First-principles data

1. Al3NiPtZnZr3 (space group P-6): r2SCAN D_calc 7.322 g/cm^3, ⟨d_NN⟩ 2.609 Å, a 6.662 Å, length of lattice vector c 3.976 Å, ⟨d⟩ from the Zn site to its 9 NNs 2.763 Å
2. GeLaMn2Si (space group I4mm), biaxially strained by +1.5% in the (001) plane: PBEsol volume 17.2 Å^3/atom